{"formula": "individual Pd atom on a free-standing 1H-MoSe2 membrane with a single-atom Mo vacancy", "case": "at the relaxed adatom position", "xc": "r2SCAN+rVV10", "Bader charge on the Pd atom [e]": 0.15, "μ_Pd (Hirshfeld) [μB]": 0.00, "total magnetic moment [μB]": 0, "nearest-neighbour Pd–Se distance [angstrom]": 2.43, "nearest-neighbour Pd–Mo distance [angstrom]": 2.90}
{"formula": "Cu", "sg": "Fm-3m", "case": "Cu-site Pd at the (111) ESF", "xc": "r²SCAN", "palladium Bader net charge at the nearest site to the fault plane [e]": -0.41, "distance between palladium and its closest atom, for Pd on the site nearest the fault plane [angstrom]": 2.566, "QTAIM charge of Pd at a site remote from the fault [e]": -0.41, "nearest-neighbor distance of Pd far from the fault [angstrom]": 2.567, "relaxation volume at a bulk-like site far from the fault plane [Å^3]": 4.1}
{"formula": "Pd single atom on divacancy-defective freestanding h-BN monolayer", "case": "at the relaxed adatom position", "xc": "r2SCAN+rVV10", "Bader charge on the Pd atom [e]": 0.16, "μ_Pd (Hirshfeld) [μB]": 0.80, "total magnetic moment [μB]": 2, "nearest-neighbour Pd–N distance [angstrom]": 2.06, "nearest-neighbour Pd–B distance [angstrom]": 2.08}
{"formula": "Pd interstitial in a-TaN", "case": "seeded in the largest open-volume sites and relaxed, site-averaged", "xc": "r²SCAN", "remark": "a learned potential made the glass", "net atomic charge of Pd at its resting site from Bader analysis [e]": -0.57, "V_Bader(Pd) at the energy minimum [Å^3]": 18.6, "atomic magnetic moment of Pd at a local energy minimum [μB]": 0.0, "shortest Pd–X distance (X = any atom), relaxed geometry [angstrom]": 2.35}
{"formula": "W", "sg": "Im-3m", "case": "Pd substituting for W at the unstable stacking fault for 1/2[11-1] slip on (112)", "xc": "r²SCAN", "palladium Bader net charge at the nearest site to the fault plane [e]": -0.80, "distance between palladium and its closest atom, for Pd on the site nearest the fault plane [angstrom]": 2.695, "QTAIM charge of Pd at a site remote from the fault [e]": -0.78, "nearest-neighbor distance of Pd far from the fault [angstrom]": 2.772, "relaxation volume at a bulk-like site far from the fault plane [Å^3]": -0.6}